First-principles data

| Formula | Space group | Functional | Result |
|---|---|---|---|
| LaCo₂B | P6₂22, No. 180 | PBE | lattice constant a 5.598 Å; lattice constant c 6.298 Å |
| AgFeSiO₄ | Pnma, No. 62 | PBE+U | lattice constant a 10.57 Å; lattice constant b 6.117 Å; lattice constant c 5.141 Å |